According to DFT (PBE), trigonal Al1 As1 Ga2 P2 (No. 156) ((0001) biaxial strain, ε = -1.2%) has a mean electron mass of 0.37 m_e. According to PBE+D4, cubic Cs2 I6 Li1 Sb1 (No. 225) ((001) biaxial strain, ε = -0.75%) has a mean electron mass of 0.33 m_e. At the DFT (PBE) level, beta-quartz SiO₂ (+2.4% (0001) biaxial strain, out-of-plane dimension fixed) (remark: doubtful: the differences between the cells may be largely numerical noise or rounding) shows a mean electron mass of 0.51 m_e. Experimentally, SiO2 (amorphous) has an electron mass of 0.5 m_e (film, tunnelling effective mass, thermally grown thin oxide, Fowler-Nordheim tunnelling). At the DFT (r2SCAN) level, perovskite KZnF₃ (-2.25% strain along [001], no Poisson relaxation) shows a mean electron mass of 0.46 m_e. At the PW91 level, trigonal ordered In₀.₂₅Ga₀.₆₂₅Al₀.₁₂₅N (No. 156) shows a mean electron mass of 0.13 m_e. At the r²SCAN+rVV10+SOC level, Ga2AlN3 (Imm2) (-1% uniaxial strain along [010]) shows a mean electron mass of 0.23 m_e. According to AM05+U, K2ZnH2Br2 (P4/mmm) has a mean electron mass of 0.52 m_e. According to DFT (PBEsol), MgZn2O3 (C2/m) (+0.8% uniaxial strain along [100]) has a mean electron mass of 0.23 m_e. At the DFT (PBE) level, orthorhombic ordered Na₀.₅Li₀.₅TaO₃ (No. 25) shows a mean electron mass of 0.47 m_e. At the DFT (r2SCAN) level, tetragonal CsReO₄ (No. 141) shows a mean electron mass of 2.66 m_e. At the r²SCAN+rVV10 level, Ga5Al3Se8 (P3m1) (-1% biaxial strain in the (0001) plane) shows a mean electron mass of 0.58 m_e. At the DFT (PBEsol) level, monoclinic H1 O1 Rb1 (No. 11) ((010) biaxial strain, ε = -0.75%) shows a mean electron mass of 0.42 m_e. At the RPBE+U level, rhombohedral ordered Mg₀.₅Zn₀.₅Se (No. 160) shows a mean electron mass of 0.15 m_e. At the r²SCAN+rVV10 level, tetragonal Ga1 Nb1 O4 (No. 119) (remark: doubtful) shows a mean electron mass of 0.57 m_e. According to optB88-vdW, monoclinic ordered Ga₀.₅Al₀.₅As₀.₅P₀.₅ (No. 6) (under uniaxial strain of -4.5% in the [010] direction) has a mean electron mass of 0.31 m_e. According to GLLB-SC, orthorhombic GeS (Pnma) (-1% uniaxial strain along [001]) has a mean electron mass of 0.28 m_e. According to DFT (LDA), SrSnO2 (P4mm) has a mean electron mass of 0.32 m_e. According to DFT (r2SCAN), cubic PbTiO₃ (No. 221) (remark: doubtful) has a mean electron mass of 0.72 m_e. At the DFT (LDA) level, Mg2CdZnSe4 (Pm) shows a mean electron mass of 0.11 m_e. At the DFT (PBEsol) level, LaSO (Cmce) (+0.75% uniaxial strain along [100]) shows a mean electron mass of 0.64 m_e. According to rSCAN, rhombohedral ordered Ge₁.₅Sn₁.₅N₄ (No. 166) (+2% (112̄0) biaxial strain, out-of-plane dimension fixed) has a mean electron mass of 0.12 m_e. At the DFT (LDA) level, an atomically thin sheet of ordered Hf₀.₅Zr₀.₅Se₂ (uniaxial ε = +3% along the shortest lattice translation) shows a mean electron mass of 0.29 m_e. At the GFN1-xTB (tight binding) level, AlB3N4 (Imm2) (at 1.5 GPa) shows a mean electron mass of 0.91 m_e. At the DFT (PBE) level, monoclinic Al2 As2 Ga1 P1 (No. 8) (remark: doubtful) shows a mean electron mass of 0.35 m_e.